Task: estimate the r²SCAN result for a sheet of VPtSe3Te in Pm, monoclinic (1 layer).
Answer: D(E) averaged from about 0.2 eV below to about 0.2 eV above E_F 0.069 states/eV per atom, spin polarization around the Fermi energy 4.79 % and maximum site-projected spin moment 1.369 μ_B

Q: What does HISS give for Sr substituting for Ca in CaIrInGa2Al in Pmma (1 in 4)?
A: The D(E) averaged from about 0.4 eV below to about 0.4 eV above E_F is 0.216 states/eV per atom.

Task: estimate the GAM result for Si incorporated on the Ga sublattice in Ba2Pt5Ga4 in Fmmm, orthorhombic (1 in 12).
Answer: D(E) averaged from about 0.4 eV below to about 0.4 eV above E_F 0.420 states/eV per atom

Q: What does r²SCAN+rVV10 give for the (100) surface of Sc2Mn2Ga2C in C2/m, monoclinic (13.0 Å film) (remark: doubtful: the run may have ended in a false, metastable or unconverged electronic or spin state)?
A: The WF is 4.06 eV.

Q: What does GGA-PBEsol give for the (110) surface of ordered CoGa0.8Al0.2 in P4/mmm, tetragonal (8.0 Å film)?
A: The D(E) averaged from about 0.2 eV below to about 0.2 eV above E_F is 0.764 states/eV per atom.

Task: estimate the r²SCAN result for the (110) surface of Nb4VMn5 in P4/mmm, tetragonal (4.2 Å film) (remark: doubtful).
Answer: mean nearest-neighbour (NN) spacing 2.570 Å, z_max − z_min of the slab's atomic positions 2.497 Å and minimum atomic pair distance r_min 2.488 Å

Q: What does r²SCAN give for the (110) surface of NiAuSn6 in C2/m, monoclinic (9.9 Å film)?
A: The mean nearest-neighbour (NN) spacing is 2.592 Å, the z_max − z_min of the slab's atomic positions is 9.281 Å and the minimum atomic pair distance r_min is 2.489 Å.

Task: estimate the r²SCAN+D3(BJ) result for the (010) surface of Ti3VC2N2 in C2/m, monoclinic (4.5 Å film) (remark: doubtful: the average over energy may be far from the value at the Fermi level itself, and can even change the other way).
Answer: D(E) averaged from about 0.2 eV below to about 0.2 eV above E_F 0.409 states/eV per atom

Q: What does GGA-PBEsol give for the (010) surface of La2RuFeSi4 in Amm2, orthorhombic (6.3 Å film)?
A: The mean nearest-neighbour (NN) spacing is 2.486 Å, the z_max − z_min of the slab's atomic positions is 4.529 Å and the minimum atomic pair distance r_min is 2.253 Å.

Q: What does MACE-MPA-0 (machine-learned potential) give for the (11-20) surface of Hf2TiSiC4 in P3m1 (5.1 Å film)?
A: The specific surface energy is 1.58 J m⁻².

Q: What does r²SCAN give for ordered Cr3Sn0.5Si0.5 in Pm-3, cubic?
A: The calculated E_gap is 0.00 eV.

Q: What does MACE-MPA-0 (machine-learned potential) give for La6GeTe5 in C2/m, monoclinic?
A: The average volume per atom is 33.6 Å^3/atom.

Q: What does r²SCAN give for a neutral missing Al atom in MgPt2Al in I4/mmm, tetragonal (32-atom cell)?
A: The mean outward relaxation of the nearest neighbours around the defect is -0.015 Å and the largest atomic shift in the host crystal is 0.215 Å.

Q: What does r²SCAN give for Ga incorporated on the Al sublattice in ordered Hf0.5Ti0.5Al2 in F-43m, cubic (1 in 32)?
A: The a is 7.338 Å, the avg. dopant–NN distance (6 neighbors) is 2.590 Å and the relative change in mean atomic volume is -0.168 %.

Task: estimate the HSE result for the (110) surface of YbAu2 in I4/mmm, tetragonal (10.3 Å film) (remark: doubtful).
Answer: D(E) averaged from about 0.2 eV below to about 0.2 eV above E_F 0.294 states/eV per atom

Task: estimate the PET-OMat-S (machine-learned potential) result for In incorporated on the Pb sublattice (site 1 of 2) in Pb3Cd2S5 in C2/m, monoclinic (1 in 9).
Answer: substitution energy 0.16 eV

Task: estimate the WC result for a neutral missing Mo atom in a sheet of HfMo2O8 (33-atom cell) (remark: doubtful).
Answer: electron affinity χ 6.87 eV

Task: estimate the BEEF-vdW result for Pb incorporated on the Ag sublattice in AgCu4Al3 in Pmma, orthorhombic (1 in 4).
Answer: D(E) averaged from about 0.4 eV below to about 0.4 eV above E_F 0.239 states/eV per atom

Q: What does optB88-vdW give for Ti3Mo2Co in P4/mmm?
A: The D(E) averaged from about 0.4 eV below to about 0.4 eV above E_F is 1.126 states/eV per atom, the spin polarization around the Fermi energy is -0.74 % and the maximum site-projected spin moment is 0.365 μ_B.

Task: estimate the optB88-vdW result for Br incorporated on the Te sublattice (site 4 of 6) in Sc2BiSbTe6 in P1, triclinic (1 in 18).
Answer: calculated widest DOS gap near the Fermi level E_F 0.778 eV and calculated HOMO-LUMO gap 0.000 eV

Task: estimate the vdW-DF3-opt1 result for the (100) surface of NbNi2 in Cmcm, orthorhombic (7.8 Å film) (remark: doubtful: it includes the strain energy of another functional's geometry).
Answer: specific surface energy 2.75 J m⁻²

Task: estimate the HSE result for the (110) surface of SnSi3C2Ge2 in Fmm2 (4.9 Å film) (remark: doubtful: it includes the strain energy of another functional's geometry).
Answer: specific surface energy 0.54 J m⁻²

Q: What does MACE-MPA-0 (machine-learned potential) give for Se incorporated on the S sublattice in Rb2Zn3S4 in Ibam, orthorhombic (1 in 16)?
A: The substitution energy is 0.15 eV.

Task: estimate the MS-B86bl result for a neutral missing Nb atom (next to 3 Mo, 6 Nb, 1 Ta and 4 W) in ordered Ta0.25Nb0.75W0.75Mo0.25 in R3m, rhombohedral (32-atom cell, from the pure elements) (remark: doubtful: it includes the strain energy of another functional's geometry).
Answer: formation energy E_f 4.05 eV